Simulation summary

- orthorhombic perovskite SrSnO3 [Pnma]: r²SCAN highest LO frequency of the IR-active modes 729 cm^-1
- La3TaO7 [P-1]: r²SCAN maximum phonon wavenumber 832 cm^-1, arithmetic mean of the phonon frequencies 297 cm^-1, Debye temperature from the first moment of the phonon density of states 569 K, width of the widest forbidden frequency range between phonon bands 43 cm^-1, E_ZPE 55.2 meV per atom, cv at 298 K 0.318 J/(g K)
- trigonal Ge2Sb2Te5: r2SCAN+rVV10 E_above_hull 17 meV per atom, crystal binding energy relative to isolated atoms 3.00 eV atom⁻¹, ρ_calc 6.34 g/cm3, energy of formation including the spin-orbit interaction -0.078 eV atom⁻¹ [observed: density 6.35 g/cm³ (trigonal, single crystal, X-ray density), formation enthalpy -96.16 kJ/mol, or -0.1107 eV/atom (layered tetradymite-like, 298 K, silver-saturated, extrapolated from 455-505 K, EMF of galvanic cells)]
- tetragonal AgFe2GaTe4 [I-42m], temp. 300 K: r2SCAN+rVV10 intragrain lattice thermal conductivity along a for a grain size of 100 nm 2.1 W/m·K, b-axis κph within one 100 nm crystallite 2.1 W/m·K, c-axis κph within one 100 nm crystallite 2.0 W/m·K
- rhombohedral TiTa(PO4)3 [R3c], valence-band holes: HSE06 with spin–orbit coupling (remark: The holes are so heavy that they may hop rather than move in bands, which the calculation assumes) peak relaxation-time-normalized power factor at 300 K 8.5 ×10¹⁰ W/(m K² s), peak relaxation-time-normalized power factor at 600 K 10 ×10¹⁰ W/(m K² s), peak relaxation-time-normalized power factor at 900 K 11 ×10¹⁰ W/(m K² s)
- tetragonal CoSb2O4 [P42/m]: r2SCAN+U and PBEsol+U low-frequency dielectric constant 10.4
- tetragonal SrOs2P2 [I4/mmm]: r²SCAN dω/dP of the highest-frequency phonon 3.6 cm-1/GPa, Grueneisen coefficient of the highest-lying vibrational mode 0.76, smallest Gruneisen parameter of phonon modes at 50 cm-1 and above 0.4, bulk modulus 86 GPa
- orthorhombic BaY2ZnO5 [Pnma], temp. 600 K: r²SCAN phonon frequency below which 50% of the heat is carried for a grain size of 100 nm 62 cm^-1, phonon frequency below which 90% of the heat is carried for a grain size of 100 nm 282 cm^-1
- tetragonal AgBiCr4O14 [I4], valence-band holes: HSE06 with spin–orbit coupling (remark: The holes are so heavy that they may hop rather than move in bands, which the calculation assumes) 300 K Seebeck coefficient when doped to 1e+18 carriers per cubic centimeter 765 uV/K, 300 K Seebeck coefficient when doped to 1e+19 carriers per cubic centimeter 567 uV/K, 300 K Seebeck coefficient when doped to 1e+20 carriers per cubic centimeter 367 uV/K, 300 K Seebeck coefficient when doped to 1e+21 carriers per cubic centimeter 159 uV/K
- orthorhombic RuGa2 [Fddd]: r²SCAN Ru RMS displacement per axis at 298 K 0.057 Å, Ga RMS displacement per axis at 298 K 0.072 Å
- orthorhombic Y3Pd2Si3 [Cmcm]: r²SCAN mean CLTE (100 K) 8.7 ppm/°C, mean CLTE (200 K) 11.7 ppm/°C, mean CLTE (300 K) 12.5 ppm/°C, mean CLTE (400 K) 12.8 ppm/°C, mean CLTE (500 K) 12.9 ppm/°C, mean CLTE (700 K) 13.0 ppm/°C
- YScO2(O2) [Cm]: r²SCAN ferroelectric switching barrier (upper bound) 173 meV per atom, polar well depth ΔE per atom (upper bound) 89.5 meV per atom, nonpolar reference energy per atom above the polar state 89.5 meV per atom
- hexagonal Hf5GaSb3 [P63/mcm]: r²SCAN maximum phonon wavenumber 238 cm^-1, arithmetic mean of the phonon frequencies 133 cm^-1, Debye temperature from the first moment of the phonon density of states 256 K, width of the widest forbidden frequency range between phonon bands 0 cm^-1, E_ZPE 24.8 meV per atom, cv at 298 K 0.163 J/(g K)
- rhombohedral GeP2Se6 [R3]: HSE06 with spin–orbit coupling undoped Seebeck coefficient at 600 K -577 uV/K, undoped Seebeck coefficient at 900 K -370 uV/K
- rhombohedral ThHTeI [R3m]: r2SCAN+rVV10 avg. on-site spring constant k of Th 188 N/m, avg. on-site spring constant k of H 47 N/m, avg. on-site spring constant k of Te 99 N/m, avg. on-site spring constant k of I 67 N/m
- tetragonal SrZnBi2 [I4/mmm]: r2SCAN+rVV10 (remark: has imaginary modes; may be too low, without LO-TO splitting) maximum phonon wavenumber 166 cm^-1
- tetragonal LaIrAs [I41md]: PBEsol with spin–orbit coupling plasma energy ħω_p 2.9 eV, RMS Fermi speed 0.34 ×10⁶ m/s, logarithmic average phonon frequency ω_log 9.5 meV, coupling-weighted RMS phonon energy 12 meV, EPC constant λ × second moment of the phonon energy ⟨ω²⟩ 120 meV², median phonon energy weighted by α²F(ω)/ω 9.4 meV
- monoclinic Y5ScN6 [C2/m]: r²SCAN heat of formation -1.96 eV atom⁻¹
- half-Heusler MgAuSn: r²SCAN energy of the highest-frequency phonon mode 28 meV
- monoclinic KLiMnO2 [C2/m], temp. 300 K: r2SCAN+U frequency below which phonons contribute 50% of κL 71 cm^-1, frequency below which phonons contribute 90% of κL 221 cm^-1
- tetragonal Cu2ZnTiS4 [I-42m]: r2SCAN with spin–orbit coupling (remark: The undoped crystal's own electrons and holes change the coefficient by 10 μV/K or more up to 10¹⁸ per cm³ at 600 K and up to 10¹⁹ at 900 K, and the second set's often at heavier doping and lower temperature too. Those values, of which some even have their sign reversed, hang on the gap, and on giving electrons and holes the same relaxation time. r2SCAN usually makes a gap too narrow. HSE06 gives these bands a gap of 1.64 eV) intrinsic carrier concentration at 600 K 2.2e+17 per cm³, intrinsic carrier concentration at 900 K 5e+18 per cm³
- tetragonal Ba4SrF10 [I4/m]: r²SCAN electronic contribution to the dielectric constant 2.25, ionic part of the relative permittivity 5.31, refractive index n 1.50, birefringence Δn 0.000, normal-incidence reflectance below the band gap 0.040, clamped-ion polarisability 20.1 Å³ per formula unit
- rhombohedral Al3O3(PO4) [R3m]: r²SCAN (remark: signs depend on the cell's orientation) electronic contribution to the electro-optic coefficient r22 0.26 pm/V, electronic contribution to the electro-optic coefficient r13 0.07 pm/V, electronic contribution to the electro-optic coefficient r51 0.07 pm/V, electronic contribution to the electro-optic coefficient r33 -0.43 pm/V
- orthorhombic SrB2S4 [Cccm], temp. 300 K: r²SCAN cubic anharmonic force as a percentage of the harmonic force at classical thermal displacements 16, four-phonon percentage of the total scattering rate of heat-carrying phonons 6, off-diagonal contribution to lattice thermal conductivity in percent 2